Simulation summary

Compound	Case	Functional	Remark	Binding energy to a neighboring Ni vacancy (positive = attractive) [eV]
Be substituted at the Ni position in non-crystalline Ni60Nb40	mean of the per-site values	r2SCAN	not checked against measurements; a learned potential made the glass; some hops differ from the host atom's; only 2 sites gave a value; sites were chosen for an easy hop of the host's atom	-0.17